First-principles data

Q: What does rev-vdW-DF2 give for the band of the Si-H stretch of SiH bonded to three Si (12 modes per cell) on hydrogen-terminated silicon (110) with one hydrogen atom on every surface atom (1.3 nm² surface cell)?
A: The mean length of the stretching bonds is 1.508 Å.